crystal & space group & method & heat of formation [eV per atom] \\
\hline
Cd₄HgSeTe₄ & Imm2, no. 44 & optPBE-vdW & -0.38 \\